First-principles data

| formula | space group | functional | result |
|---|---|---|---|
| Rb2TeSe2 | Imm2 | r²SCAN+rVV10 | splitting of the top two valence bands 0.80 eV |
| SrSe3 | Pc | r²SCAN+rVV10 | V/N 28 Å3/atom |
| Ba4IrAu | C2/c | r²SCAN+rVV10 | V/N 44 Å3/atom |
| CrOBr | Pmmn | r²SCAN+U+rVV10 | EFG tensor eigenvalue Vzz for Cr -2.92 ×10²¹ V/m²; electric field gradient asymmetry η at the chromium nucleus 0.18; magnitude of e²qQ/h at the Cr site 10.6 MHz; Cr NQR frequency ν_NQR (highest line) 5.32 MHz; EFG tensor eigenvalue Vzz for O -2.36 ×10²¹ V/m²; electric field gradient asymmetry η at the oxygen nucleus 0.29 |